DFT results

## antiperovskite Ba3SnO (space group Pm-3m)
DFT (PBEsol) results
remark: without LO-TO splitting
highest Γ-point phonon frequency: 165 1/cm